Calculated properties

Crystal; Symmetry; Case; Functional; Remark; Spin population summed over all Si atoms [electrons]; Spin population summed over all Tc atoms [electrons]
diamond cubic Si; Fd-3m, no. 227; Tc on a lattice site, charge state +1, S = 1, approximately T_d symmetry; DD-PBE0 on HSE06 geometries; not fully relaxed; 0.31; 1.69